Simulation summary

- Si-I, S(Si)–Se(Si) pair, charge state +1, total spin 1/2, approximate point group C3v: hybrid DFT (HSE06) (remark: probably depends on the cell's size; sensitive to the k-mesh) combined contribution of all sulfur atoms to the net spin magnetisation 0.02 electrons, combined contribution of all selenium atoms to the net spin magnetisation 0.02 electrons, combined contribution of all silicon atoms to the net spin magnetisation 0.96 electrons